Q: What does GGA-PBEsol give for tetragonal (P42/nmc) Hf0.5Zr0.5O2 with Ge on 3.12% of the cation sites (stress-free, one quasi-random Zr16Hf15GeO64 cell) (remark: the same calculation in r2SCAN+rVV10 missed its lab check)?
A: The total energy relative to the ferroelectric orthorhombic phase (Pca21) is 22.0 meV per formula unit.

Q: What does transition-state theory on PBE0-D3(BJ) give for the gas-phase reaction ZnCl(NEtMe) → ZnHCl + MeN=CHMe (remark: not checked against measurements)?
A: The log10 k∞ (s⁻¹) at 200 °C is -5.9, the log10 k∞ (s⁻¹) at 300 °C is -2.5 and the log10 k∞ (s⁻¹) at 400 °C is -0.1.